Computed values

We ran r²SCAN+U on monoclinic AgCu3F7 in C2/m and found that its average Bader volume of Ag is 19.0 Å3, its average Bader volume of Cu is 9.6 Å3 and its average Bader volume of F is 12.5 Å3.
When trigonal NaLiMgO2 in P3m1 is calculated with HSE06, the calculated smallest valence-to-conduction band separation at the same k-point is 4.64 eV and the calculated band-gap energy (incl. SOC) is 4.63 eV.
When orthorhombic La2OS2 in Cmc21 is calculated with r²SCAN, the principal EFG component Vzz at the O site is 2.11 ×10²¹ V/m², the ηQ(O) is 0.64, the magnitude of CQ(O) is 1.30 MHz and the max. NQR freq. (O) is 0.366 MHz.
When tetragonal ordered LaMg0.5Zn1.5Au2 in P-4m2 is calculated with r²SCAN, the width of the hyperbolic region is 0.00 eV and the mean ε2 over 800–2500 nm (interband only, no Drude term) is 39.